Calculated properties

Within HSE06, the (100) WPt2Ni surface in I4/mmm, #139 (9.5 Å thin film) is found to have an E_vac − EF of 5.39 eV. The (10-10) surface of KSrSb in P63/mmc (10.0 Å film) was studied in PBEsol, where its E_vac − EF equals 3.55 eV.